Compound	Symmetry	Functional	Remark	Energy of mixing from OsTeSe and RuTeSe in the P2/m structure [meV/atom]
Ru3OsTe4Se4	C2/m	r2SCAN	-	-0.758
RuOs₃Te₄Se₄	C2/m	B3PW91	doubtful: it includes the strain energy of another functional's geometry	-0.711